At the r2SCAN+rVV10 level, the reaction Si4H10(g) → Si2H5* + Si2H5* (dissociative adsorption) at the two atoms of one dimer (bare Si and bare Si) on otherwise Cl-terminated Si(001)-(2×1) (in-plane supercell area 2.36 nm²) shows a product Si-Si bond distance (shorter of the two bonds formed) of 2.35 Å and a d(Si–Si) in the product, longer of two new bonds of 2.37 Å.